DFT results

Compound, Symmetry, Functional, Remark, Magnetization M [μ_B/atom], experiment
Na2Cr2SiO6, Cm, GGA-PBE, -, 0.00, -
LiNbCoGa, F-43m, GGA-PBE, -, 0.00, -
LaPt5Ge, R-3m, r²SCAN, -, 0.00, -
β-P4S5, -, r²SCAN+rVV10, -, 0.00, -
Pt3Sb, I4/mmm, GGA-PBE, -, 0.00, -
CsAu, P6_3/mmc, r²SCAN+rVV10, -, 0.00, -
UPtIn, P-62m, r²SCAN, -, 0.00, "saturation moment per atom 0.0833 μB (Fe2P type, polycrystal, 4.2 K, spontaneous moment)"
TlMoF8, I-4m2, r²SCAN+U, the magnetic order is undecided, 0.10, -
K3Mg2B11P14, P2_1, r²SCAN+rVV10, -, 0.00, -
NaFeF4, R-3, r²SCAN+U, the magnetic order is undecided, 0.00, -
AgFePdF6, P312, r²SCAN+U, the magnetic order is undecided, 0.00, -
C3H3S2Br, Fmm2, r²SCAN+D4, -, 0.00, -
hexagonal Na3Bi, P63/mmc, GGA-PBE, -, 0.00, -
Zn5Te4S, I-4m2, GGA-PBEsol, -, 0.00, -
CaPtAu2Si, P4/nmm, r²SCAN, -, 0.00, -
SbAsS3, P2_1/c, r²SCAN, -, 0.00, -
MnCoSi2, P2_1, r²SCAN+rVV10, -, 0.51, -
Tl5AsS4, Cmc21, GGA-PBEsol, -, 0.00, -
Fe12GaN4, Im-3, r²SCAN, -, 0.66, -
BaRhO3, R-3c, r²SCAN, -, 0.20, -
Li4Cu7S7, P3m1, r²SCAN, -, 0.00, -
Li5NiO4, C2/m, r²SCAN, -, 0.00, -
RbAlO2, P2/m, r²SCAN, -, 0.00, -
Rb3Na2Gd5O10, P-1, r²SCAN, the magnetic order is undecided, 0.35, -
wurtzite-derived BeSiN2, -, r²SCAN, -, 0.00, -
Fe3PdF12, C2/c, r²SCAN+U, -, 0.00, -
CsRbHfF6, Cc, r²SCAN, -, 0.00, -
K3FeO4, Pnma, r²SCANh, -, 0.00, -
LuYMgHg, F-43m, r²SCAN, -, 0.00, -
NaLiMnS2, P3m1, GGA-PBE, -, 0.00, -
La2PtSi3, C222_1, r²SCAN, -, 0.00, -
KTe3, Cmcm, optB86b-vdW, -, 0.00, -